Al2Pt [Fm-3m, No. 225], vacancy-assisted Li migration, occupying the Al lattice site, associated with a missing Al atom / RPBE on r2SCAN geometries (remark: the same calculation in r2SCAN missed its lab check) / activation energy for diffusion with a frozen-in vacancy concentration 0.85 eV
gas-phase abstraction Ru(cod)(CO)3 + Cl → Ru(cyclo[CH2CH2CHCHCH2CHCHCH])(CO)3 + HCl, cod: 1,5-cyclooctadiene / PW6B95-D3(BJ)//ωB97X-D3(BJ) (remark: the same calculation in ωB97M-V missed its lab check on transition metals' reaction enthalpies) / molar reaction enthalpy ΔrH at T = 298 K -86.0 kJ mol⁻¹
amorphous gallium-zinc oxide (1:5 Ga:Zn), O atom (of a hydroxyl; neighbours Zn at 2.01 Å (which has 4 O), Zn at 2.06 Å (4 O), Zn at 2.10 Å (4 O); H at 0.968 Å; 0.97 Å from the defect) at interstitial H (charge +1; as a hydroxyl; nearest metals Zn at 2.6 Å, Zn at 2.6 Å, Zn at 2.7 Å, Zn at 3.1 Å and Ga at 3.4 Å) / r2SCAN with half a core hole (remark: such values missed their lab check; a learned potential made the glass; includes a lasting rearrangement of the glass) / defect-induced shift of the same atom's O K-edge onset 2.19 eV / change in oxygen K-edge X-ray absorption centroid energy from that of the same atom without the defect 1.16 eV
amorphous In2O3 (a-In2O3), O atom (bonded to 3 In; 2.69 Å from the defect) at an O vacancy with one H 2.5 Å away (charge -1; as H on metal; the missing O was bonded to 3 In; the metals nearest to the vacant site are In at 1.7 Å, In at 2.0 Å, In at 2.5 Å, In at 3.3 Å and In at 4.0 Å) / LAK on r2SCAN geometries (remark: such values missed their lab check; a learned potential made the glass; it may ionize in a larger cell; metals trap two of the electrons, and in HSE06 such forms are almost never as stable as charge +1) / ¹⁷O C_Q 3.48 MHz